Computed values

Compound	Symmetry	Theory	Result
TiMo7	P4/mmm	r²SCAN	r2SCAN-calculated λ × mean-squared phonon energy 182 meV²; ω_log (r2SCAN) 23.7 meV
EuGe2-type SrGe₂	-	r²SCAN	r2SCAN-calculated λ × mean-squared phonon energy 43 meV²; Allen–Dynes logarithmic average frequency 11.9 meV
La₄P₃Br	Cmmm	r²SCAN	r2SCAN-calculated λ × mean-squared phonon energy 96 meV²; ω_log (r2SCAN) 16.1 meV
Ti₃SiO	Cmcm	r²SCAN	r2SCAN-calculated λ × mean-squared phonon energy 328 meV²; ω_log (r2SCAN) 29.5 meV
Heusler ScCu2In	Fm-3m	r²SCAN	r2SCAN-calculated λ × mean-squared phonon energy 85 meV²; ω_log (r2SCAN) 13.6 meV
tantalum germanide (TaGe)	P2₁3	r²SCAN	r2SCAN-calculated λ × mean-squared phonon energy 106 meV²; Allen–Dynes logarithmic average frequency 15.4 meV
Li3Au13	Amm2	r²SCAN	r2SCAN-calculated λ × mean-squared phonon energy 50 meV²; ω_log (r2SCAN) 8.1 meV
Mg-Zr-Zn compound MgZr₃Zn₄	I4/mmm	r²SCAN	r2SCAN-calculated λ × mean-squared phonon energy 66 meV²; Allen–Dynes logarithmic average frequency 13.8 meV
calcium copper germanide (CaCu₆Ge₂)	P4/mmm	r²SCAN	r2SCAN-calculated λ × mean-squared phonon energy 75 meV²; ω_log (r2SCAN) 10.9 meV
Zr₂CS MAX phase	-	r²SCAN	r2SCAN-calculated λ × mean-squared phonon energy 242 meV²; ω_log (r2SCAN) 30.5 meV
zirconium indium carbide (Zr₅In₂C₃)	R-3m	r²SCAN	r2SCAN-calculated λ × mean-squared phonon energy 253 meV²; Allen–Dynes logarithmic average frequency 22.9 meV
calcium iridium silicide (CaIr₄Si₃)	P4/mmm	r²SCAN	r2SCAN-calculated λ × mean-squared phonon energy 189 meV²; ω_log (r2SCAN) 16.8 meV
Ho-Pt compound Ho₃Pt₄	R-3	r²SCAN	r2SCAN-calculated λ × mean-squared phonon energy 25 meV²; ω_log (r2SCAN) 7.6 meV; clean-limit depairing current density 0.00 MA/cm²
Sr-Ca-Cu compound SrCa₃Cu	P2₁/m	r²SCAN	r2SCAN-calculated λ × mean-squared phonon energy 25 meV²; ω_log (r2SCAN) 8.4 meV; superconducting thermodynamic critical field Bc at T = 0 K 0 mT
hafnium germanide (Hf₂Ge)	I4/mcm	r²SCAN	r2SCAN-calculated λ × mean-squared phonon energy 79 meV²; Allen–Dynes logarithmic average frequency 14.3 meV
Tm-Ni-In compound Tm₂Ni₂In	P4/mbm	r²SCAN	r2SCAN-calculated λ × mean-squared phonon energy 67 meV²; ω_log (r2SCAN) 12.3 meV
Pa-Cu-In compound PaCu₂In	Fm-3m	r²SCAN	r2SCAN-calculated λ × mean-squared phonon energy 34 meV²; ω_log (r2SCAN) 10.2 meV